First-principles data

r2SCAN+rVV10 run on regular Al-Sn bond near the interface of amorphous Al2O3 on SnO(001), 0.7 Å into the SnO from interface 1, total charge 0, reaction: Al-Sn + NH3 → Al-NH2 + H-Sn (remark: one path at one site in one model; may include a change elsewhere in the stack; not checked against measurements) finished: Ea (forward) = 2.82 eV, energy of the transition state relative to the final state = 1.63 eV, energy of reaction (final minus initial state) = 1.19 eV